DFT results

r2SCAN+rVV10 gives trigonal thallium fluorosilicate(01-12) surface (P-3m1, no. 164) a surface energy σ of 0.28 J m⁻².